r2SCAN+rVV10 gives the ligand transfer O* + BF3 → O-BF2* + F*, which hands F to a top Hf atom (originally bonded to 5 O) on clean surface of amorphous HfO2 (surface area of 1.19 nm² per cell) (remark: a ligand has nearly transferred in the adsorbed state; one patch of a glass that a learned potential made) a zero-point correction to the adsorption energy before reaction of 0.03 eV.
HSE06 predicts that a defect pair of a Sn substitutional on Si and a Hf substitutional on Si in α-quartz SiO2 (charge +1, spin 1/2, about C1 symmetry, nucleus: Hf with 6 O at 1.89 to 2.76 Å, part of the defect, 2.28 Å from the atom with the most spin) (remark: the isotropic part lacks core polarization) has a ¹⁷⁷Hf HFC principal value A_ii (lowest in magnitude) of -19.9 MHz, an intermediate-magnitude principal value of the ¹⁷⁷Hf hyperfine tensor of -20.1 MHz and a ¹⁷⁷Hf HFC principal value A_ii (greatest in magnitude) of -21.1 MHz.
HSE06-D3(BJ)//r2SCAN+rVV10 predicts that the etch step (*Si)2(*SiCl)SnCl → the surface without it + SnCl2(g) (SnCl2 leaving, with its neighbour's Cl; Sn in place of the reacting Si atom) on (2×1)-reconstructed Si(100) surface with each dimer atom capped by a single Cl (simulation cell of 1.18 nm²) (remark: r2SCAN+rVV10 missed its lab check on barriers; a structure isn't fully relaxed; for the first to leave a perfect terrace; the saddle may be that of another motion) has an activation energy E_a of 4.11 eV and an energy barrier for the reverse reaction, starting from an intermediate of 0.42 eV.
PBEsol on r2SCAN geometries gives Ni migration by the vacancy mechanism in NbSi2 (P6222) (on Nb's site, paired with a vacancy of Nb, rich limits set by the pure elements or spontaneous vacancies, ignoring other compounds) (remark: the same calculation in r2SCAN missed its lab check; an upper bound; diffusion in real samples may be far faster) a Nb-rich activation energy for diffusion via equilibrium vacancies of 8.29 eV and a Si-rich activation energy for diffusion via equilibrium vacancies of 6.31 eV.
HSE06 ΔSCF on r2SCAN geometries gives an O atom (neighbours In at 2.05 Å (which has 5 O), In at 2.07 Å (5 O), In at 2.09 Å (6 O)) in non-crystalline In2O3 (quenched structure 6, no defects) (remark: not checked against measurements; a learned potential made the glass) a ΔBE(O 1s) relative to the O mean in the defect-free film of -0.42 eV.
LAK on r2SCAN geometries predicts that a Zn atom (bonded to 4 O; 3.45 Å from the defect) at an O vacancy (charge 0; the missing O was bonded to 2 Ga and 1 Zn; nearest metals Ga at 1.3 Å, Zn at 1.8 Å, Ga at 2.4 Å, Ga at 2.9 Å and Zn at 3.5 Å) in amorphous Ga-Zn oxide (Ga:Zn = 5:1) (remark: such values missed their lab check; a learned potential made the glass) has a nuclear quadrupole coupling constant C_Q of ⁶⁷Zn of 10.3 MHz.
r2SCAN ΔSCF on r2SCAN+rVV10 geometries gives an O atom (in a molecule with no bond to the surface; bonded to C; accepting 2 H bonds from O) of intact adsorbed benzaldehyde on hydroxylated α-Al2O3(0001) (15.3 bridging OH/nm²) (adsorbate coverage of 0.73 per nm²) (remark: its lab check passed, but had no case like this) an initial-state term of ΔE_B(O 1s) relative to the substrate line of 2.14 eV.
RPBE//rev-vdW-DF2 predicts that SiCl2I2(a) → SiCl2I(a) + I(a) on Ti5Si3(0001)-Si/Ti (remark: the program warned about an electronic state; it probably has a faster way to split; a reactant or product has no intact minimum) has an E_TS − E(gas-phase reactant) of -1.27 eV.
optB88-vdW//rev-vdW-DF2 gives the reaction Ir(C2H4)* → Ir* + C2H4* on Ir(100) (remark: this method puts whole depositions too far uphill) a reaction energy with each species adsorbed separately of 0.24 eV.
HSE06 + one-dimensional multiphonon theory predicts that a Hg substitutional on Ti in rutile TiO2 (P42/mnm, #136) (total spin moment of 0 μB in the 0 charge state and 1 μB in the -1 charge state, with a metastable structure in the 0 charge state) (remark: one charge is never the lowest (negative U); depends on the cell's size; such values missed their lab check badly, and real capture can be far faster) has a direct nonradiative multiphonon electron capture cross section at room temperature, initial charge state 0 of 3.8e-20 cm², a direct nonradiative multiphonon electron capture cross section at T = 150 K, initial charge state 0 of 1.3e-20 cm², a direct nonradiative multiphonon electron capture cross section at T = 450 K, initial charge state 0 of 1.6e-19 cm², a nonradiative electron capture coefficient at room temperature, direct multiphonon emission, for a center initially in charge state 0 of 4.7e-13 cm³/s and an activation energy of the electron capture cross-section near 300 K, charge state 0 of 0.07 eV.
DD-r2SCAN predicts that Pb on Ga's site in beta-Ga2O3 (C2/m) (on the Ga site with 6 O neighbours at a mean 2.00 Å, net spin 1 μB at charge 0 and 0 μB at charge -1) (remark: one charge is never the lowest (negative U); such barriers missed their lab check, and real ones can be far lower) has a classical barrier for electron capture at charge state 0 (configuration-coordinate diagram) of 0.04 eV and a Marcus barrier for conduction-band electron capture by the 0 charge state of 0.03 eV.
PBE0-D3(BJ)/SMD//B3LYP-D4 predicts that the oxidation of the Si–Ge bond in the SiGe cluster model SiH(GeH3)2-GeH3 by H2SO5 in aqueous solution (one-step oxidation mechanism, with 3 additional explicit waters, etchant as a preformed complex at 1 M) (remark: this method missed its lab check; another saddle is lower in this method; ωB97M-V's barriers for Ge and SiGe are far above those from measured etch rates) has a ΔG‡(25 °C, largest rise from reactants or any earlier minimum) of 127.4 kJ/mol and a per-bond log10 TST rate (rate in s⁻¹) for 1 M preassociated etchant at T = 25 °C of -9.5.